{"compound": "TiCoSi", "space_group": "#189", "method": "DFT-r2SCAN", "formation energy from the elements [eV/atom]": -0.65}